{"compound": "211 MAX phase vanadium aluminum carbide", "system": "Cu at the vanadium position (Cu_V), 1/16 substitution", "method": "LDA", "remark": "doubtful: it includes the strain energy of another functional's geometry", "ΔE_sub [eV]": 2.7}
{"compound": "SnBr2 (tin(II) bromide)", "space_group": "P-3m1", "system": "2D form, layer count 1", "method": "HSE06+BSE", "binding energy of the first direct exciton [eV]": 1.003, "optical gap (lowest bright exciton) [eV]": 2.757}
{"compound": "L10 NiPt", "space_group": "P4/mmm", "system": "As substituting for Ni, 6.25% As", "method": "PBEsol+DMFT", "largest persistent d-electron local moment in the paramagnet [μB]": 0.380, "max. instantaneous d moment [μB]": 1.067}
{"compound": "AlIn2Zr3", "space_group": "P4/mmm", "system": "Tl at the Al position (Tl_Al), 1/4 substitution", "method": "r2SCAN", "density of states N(E) averaged over approximately EF ± 0.4 eV [states/eV per atom]": 0.607}
{"compound": "beta-cristobalite silica", "space_group": "I-42d", "expt.": "SiO2 (amorphous, fused quartz): shear modulus 31 GPa (293 K), Young's modulus 73 GPa", "method": "MACE-MPA-0 (machine-learned potential)", "VRH shear modulus G [GPa]": 30.13, "modulus of elasticity (Hill average) [GPa]": 64.40, "elastic constant C11 [GPa]": 89.44, "elastic constant C12 [GPa]": -40.70, "elastic constant C13 [GPa]": 14.06, "elastic constant C33 [GPa]": 86.52}
{"compound": "Zn2Ni2Ca3Sb4", "space_group": "P-3m1", "system": "Cu at the Zn position (Cu_Zn), 1/6 substitution", "method": "r2SCAN", "density of states N(E) averaged over approximately EF ± 0.4 eV [states/eV per atom]": 0.543}
{"compound": "Pt2BaP3", "space_group": "P21/c", "system": "Pd at the Pt position (Pd_Pt) (site 1 of 3), 1/8 substitution", "method": "HSE06", "calculated widest gap in the density of states around EF [eV]": 0.489, "calculated ε(lowest unoccupied) − ε(highest occupied) [eV]": 0.489}
{"compound": "AuPtCuCa6", "space_group": "P312", "method": "LDA", "density of states N(E) averaged over approximately EF ± 0.4 eV [states/eV per atom]": 0.577}
{"compound": "Bi3SnLa8Te4", "space_group": "R-3m", "system": "neutral Te vacancy (V_Te) (site 2 of 2), pure-element reservoirs, 32-atom supercell", "method": "PBEsol", "formation energy E_f [eV]": 4.2}
{"compound": "ordered K0.5Na0.5AlSi", "space_group": "P4mm", "system": "neutral Al vacancy (V_Al), cell size N_atoms = 48", "method": "HSE06", "highest spin magnetic moment among all atomic sites [μB]": 0.046}
{"compound": "anti-ThCr2Si2-type BiLa2O2", "system": "B at the O position (B_O), 1/10 substitution", "method": "PBEsol", "density of states N(E) averaged over approximately EF ± 0.4 eV [states/eV per atom]": 0.240}
{"compound": "mcbirneyite (copper(II) orthovanadate)", "system": "W at the vanadium position (W_V), 1/4 substitution", "method": "r2SCAN", "total spin magnetic moment of the cell [μB]": 5, "highest spin magnetic moment among all atomic sites [μB]": 0.629}